DFT results

At the DFT-r2SCAN level, PrPa2O6 [Immm] shows a bulk modulus K of 200 GPa.
At the DFT-r2SCAN level, Ba₂MoN₃ [Cmce] shows a bulk modulus K of 72 GPa.